Formula	Space group	Functional	Result
AgSn₂GeSe₄	P2/m, monoclinic	r²SCAN	mean Bader basin volume (Ag) 19.6 Å³; mean Bader basin volume (Sn) 21.7 Å³; mean Bader basin volume (Ge) 18.2 Å³; mean Bader basin volume (Se) 27.4 Å³
Hf₂Co₃	Cmce, orthorhombic	r²SCAN	mean Bader basin volume (Hf) 14.2 Å³; mean Bader basin volume (Co) 15.3 Å³
Mn₂IrSi	I-4m2, tetragonal	r²SCAN	mean Bader basin volume (Mn) 10.3 Å³; mean Bader basin volume (Ir) 19.4 Å³; mean Bader basin volume (Si) 12.8 Å³
Sc₂Au₂GeSi	Pm, monoclinic	r²SCAN	mean Bader basin volume (Sc) 11.1 Å³; mean Bader basin volume (Au) 26.7 Å³; mean Bader basin volume (Ge) 22.7 Å³; mean Bader basin volume (Si) 20.6 Å³
Zr₄C₂SbTe	P-6m2, hexagonal	r²SCAN	mean Bader basin volume (Zr) 13.8 Å³; mean Bader basin volume (C) 15.9 Å³; mean Bader basin volume (Sb) 29.5 Å³; mean Bader basin volume (Te) 28.7 Å³
C₄H₁₄O₈P₂Zn	C2/c, monoclinic	r2SCAN+rVV10	mean Bader basin volume (Zn) 10.9 Å³; mean Bader basin volume (H) 4.5 Å³; mean Bader basin volume (C) 9.5 Å³; mean Bader basin volume (P) 3.5 Å³; mean Bader basin volume (O) 18.0 Å³
URuGa₅	P4/mmm, tetragonal	r²SCAN	mean Bader basin volume (U) 20.6 Å³; mean Bader basin volume (Ru) 19.4 Å³; mean Bader basin volume (Ga) 17.3 Å³
Ag2CdIn2	C2/m	r²SCAN	mean Bader basin volume (Ag) 20.3 Å³; mean Bader basin volume (Cd) 21.0 Å³; mean Bader basin volume (In) 24.1 Å³
V4Re	R-3m	r²SCAN	mean Bader basin volume (V) 11.3 Å³; mean Bader basin volume (Re) 21.9 Å³
Sc₂WIr₅B₂	P4/mbm, tetragonal	r²SCAN	mean Bader basin volume (Sc) 9.4 Å³; mean Bader basin volume (W) 13.6 Å³; mean Bader basin volume (Ir) 18.3 Å³; mean Bader basin volume (B) 7.2 Å³
K2TiF5	Pnma	r2SCAN+U	mean Bader basin volume (K) 18.7 Å³; mean Bader basin volume (Ti) 8.1 Å³; mean Bader basin volume (F) 15.2 Å³
Am2O(PO4)2	Cmce	r²SCAN	mean Bader basin volume (Am) 15.7 Å³; mean Bader basin volume (P) 2.8 Å³; mean Bader basin volume (O) 16.6 Å³